Calculated properties

When NiAuBi$_{2}$ in P-3m1, no. 164 is calculated with r2SCAN+rVV10, the total magnetic moment per atom is 0.00 Bohr magnetons per atom.
We ran r²SCAN on Fe$_{31}$Ge in Fm-3m, no. 225 and found that its total magnetic moment per atom is 2.52 Bohr magnetons per atom.
When Fe$_{4}$Co in I4/mmm, no. 139 is calculated with r2SCAN+rVV10, the total magnetic moment per atom is 2.48 Bohr magnetons per atom.
We ran r²SCAN on V$_{5}$Si$_{2}$B in I4/mcm, no. 140 (remark: the magnetic order is undecided) and found that its total magnetic moment per atom is 0.00 Bohr magnetons per atom.
We ran r2SCAN+rVV10 on Sr$_{2}$PtGe in P2$_{1}$/m, no. 11 and found that its total magnetic moment per atom is 0.00 Bohr magnetons per atom.
When Y$_{15}$Ag$_{16}$SbSe$_{32}$ in P1, no. 1 is calculated with PBEsol, the total magnetic moment per atom is 0.00 Bohr magnetons per atom.
When anti-Ruddlesden-Popper Sr$_{4}$Sb$_{2}$O is calculated with r2SCAN+rVV10, the total magnetic moment per atom is 0.00 Bohr magnetons per atom.
When CuGeF$_{6}$ in I4/mmm, no. 139 is calculated with r²SCAN, the total magnetic moment per atom is 0.12 Bohr magnetons per atom.